ordered HgS0.8Te0.2 (space group I-4m2) was studied in Stillinger-Weber (force field), where its elastic stiffness coefficient c44 equals 25.75 GPa, its polycrystalline Poisson's ratio ν (Hill average) equals 0.352, its speed of sound (longitudinal, polycrystalline) equals 3.352 km s⁻¹, its aggregate shear-wave velocity V_S equals 1.601 km s⁻¹ and its Debye temperature from elastic wave velocities equals 179.6 K.

Within GFN1-xTB (tight binding), PbSi7 (space group I-42m) is found to have an elastic stiffness coefficient c44 of 46.32 GPa, a polycrystalline Poisson's ratio ν (Hill average) of 0.288, a speed of sound (longitudinal, polycrystalline) of 5.928 km s⁻¹, an aggregate shear-wave velocity V_S of 3.233 km s⁻¹ and a Debye temperature from elastic wave velocities of 372.5 K.

Within vdW-DF-cx, Cu3Au-type HfIr3 is found to have an elastic stiffness coefficient c44 of 226.9 GPa, a polycrystalline Poisson's ratio ν (Hill average) of 0.273, a speed of sound (longitudinal, polycrystalline) of 5.049 km s⁻¹, an aggregate shear-wave velocity V_S of 2.821 km s⁻¹ and a Debye temperature from elastic wave velocities of 377.1 K.

Hg6S5Se (space group P3m1) was studied in PBEsol, where its elastic stiffness coefficient c44 equals 12.90 GPa, its polycrystalline Poisson's ratio ν (Hill average) equals 0.379, its speed of sound (longitudinal, polycrystalline) equals 3.189 km s⁻¹, its aggregate shear-wave velocity V_S equals 1.409 km s⁻¹ and its Debye temperature from elastic wave velocities equals 159.9 K.